Computed values

When Ga2O3 (space group C2/m) (β-gallia-type structure, axes b < c < a, β = 104°, in hydrostatic tension) is calculated with r²SCAN, the three times the bulk modulus (3B) is 545 GPa.
When cubic Ge (space group Fd-3m) (in hydrostatic tension) is calculated with r²SCAN, the three times the bulk modulus (3B) is 213 GPa.